Task: estimate the vdW-DF-C09 result for the (110) surface of La<sub>2</sub>AuP<sub>2</sub>O [C2/m, No. 12] (t<sub>film</sub> = 4.0 Å) (remark: doubtful: it includes the strain energy of another functional's geometry).
Answer: surface energy 1.22 J/m2